Computed values

- orthorhombic Au₅Al [Pmmn, #59]: HSE06 hybrid DFT (remark: doubtful) density of states within about 0.4 eV of the Fermi energy 0.221 states/eV per atom
- Sc2C [P-3m1], -2.25% biaxial strain in the (0001) plane: rVV10 density of states within about 0.2 eV of the Fermi energy 0.823 states/eV per atom, mean Fermi velocity ⟨vF⟩ 2.034 10⁵ m/s, strain energy 14.30 meV per atom, average in-plane stress (tensile positive) -5.897 GPa
- rhombohedral digadolinium carbide [R3̄m, #166]: r2SCAN meta-GGA density of states within about 0.2 eV of the Fermi energy 0.419 states/eV per atom, mean Fermi velocity ⟨vF⟩ 3.428 10⁵ m/s, degree of spin polarisation around EF 5.46 %, polycrystalline shear modulus in the Voigt-Reuss-Hill approximation 27.00 GPa, VRH Young's modulus 68.60 GPa, C11 133.9 GPa
- orthorhombic Zr₃Ir₂Cu [Cmmm, #65], -4.5% uniaxial strain along [001]: r2SCAN meta-GGA (remark: doubtful) strain energy 11.16 meV per atom
- orthorhombic tridymite (silicon(IV) oxide) [C222₁, #20]: HSE06+BSE binding energy of the first direct exciton 1.348 eV, refractive index n at 589 nm with electron-hole interaction 1.550; vs measured: SiO2 (quartz, P3121): refractive index = 1.553 (at 589.3 nm, 293 K); SiO2 (α-quartz, P3121): exciton binding energy = 0.6 eV (single crystal, approximate, absorption edge minus first exciton peak)
- tetragonal RbLiHgTe₂ [I4̄m2, #119]: PET-MAD-S 1.6 (machine-learned potential) enthalpy of formation -0.90 eV atom⁻¹
- trigonal LaInWO₆ [P312, #149]: PET-OMat-S (machine-learned potential) C44 46.26 GPa, ν_VRH 0.337, polycrystalline longitudinal elastic wave velocity vl 5.215 km s⁻¹, isotropic aggregate VS 2.586 km s⁻¹, Debye temperature ΘD from the average sound velocity 352.2 K
- tetragonal LiVPt₂ [P4/mmm, #123]: RPA@r2SCAN (remark: doubtful: it includes the strain energy of another functional's geometry) enthalpy of formation -0.57 eV atom⁻¹
- orthorhombic Sr₄In₂Zn₆Sn₃Ge₅ [Fmm2, #42], -1.5% biaxial strain in the (001) plane: r2SCAN meta-GGA a-axis lattice constant 9.027 angstrom, unit-cell parameter b 9.133 angstrom, c-axis lattice parameter 21.94 angstrom, crystal density 6.211 g/cc, avg. NN distance rNN 2.763 angstrom, shortest Zn–neighbor distance in the first coordination shell 2.465 angstrom
- orthorhombic V₃B₄ [Immm, #71], +3% shear strain between [001] and [010]: DFT (PBEsol) theoretical VBM–CBM gap 0.00 eV
- orthorhombic SnCl₃Br [Pmn2₁, #31], at 2 GPa: HSE06+D3 average volume per atom 29.3 Å3/atom
- cubic Pd₆Cu₂B [Fm3̄m, #225]: HSEsol density of states within about 0.2 eV of the Fermi energy 0.282 states/eV per atom
- Sc5SiS4 [I4/m]: DFT (PBEsol) min. optical phonon freq. at Γ (imag. as negative) 138.3 cm⁻¹
- monoclinic Ti₂Cr₆C₄AsP₃ [Cm, #8]: HSE12s theoretical VBM–CBM gap 0.00 eV
- Ru2RhAgAl6 [Amm2]: r2SCAN+rVV10 enthalpy of formation -0.61 eV atom⁻¹
- trigonal Ag₄CuIn₃ [P3m1, #156], +1.6% biaxial strain in the (11-20) plane, other dimensions held: r2SCAN meta-GGA density of states within about 0.2 eV of the Fermi energy 0.280 states/eV per atom, strain energy 4.949 meV per atom, average in-plane stress (tensile positive) 2.645 GPa